Computed values

Task: estimate the r2SCAN result for LaBi (P4/mmm) (at 6 GPa) (remark: doubtful).
Answer: mean Fermi velocity 3.914 10⁵ m/s